cubic Mo3Li3Na4O12Cl (P-43n, cubic) by r2SCAN => largest coupling of a longitudinal thickness vibration 0.1 %, largest longitudinal piezoelectric strain coefficient 1.4 pC/N, largest longitudinal piezoelectric stress coefficient 0.04 C/m², largest transverse coefficient e31,f of a clamped film 0.04 C/m², largest longitudinal piezoelectric voltage coefficient 35.9 mV m/N, largest harvesting figure e31,f²/ε 0.0 GPa